{"compound": "Mg₂BeB₂O₆", "space_group": "Pnn2", "method": "PW91", "remark": "doubtful: it includes the strain energy of another functional's geometry", "excess enthalpy over a mechanical mixture of Pnnm Mg₃B₂O₆ and Pnnm Be₃B₂O₆ [meV atom⁻¹]": 70.58}
{"compound": "MgBe5B4O12", "space_group": "P2/m", "method": "r²SCAN", "remark": "doubtful: it includes the strain energy of another functional's geometry", "excess enthalpy over a mechanical mixture of Pnnm Mg₃B₂O₆ and Pnnm Be₃B₂O₆ [meV atom⁻¹]": 56.62}